zincblende ZnS [F-43m], neutral Zn monovacancy, 32-atom cell by LDA (remark: doubtful: the moment doesn't fit the electron count, so bands are partly filled on this k-mesh) -> net spin moment of the cell 0.881 μB, largest spin moment on one atom 0.136 μB
CdS [I-4m2], Mn atom occupying a Cd lattice site, under +2% of biaxial strain in the (001) plane, 6.25% Mn by optB88-vdW -> net spin moment of the cell 5 μB, largest spin moment on one atom 4.489 μB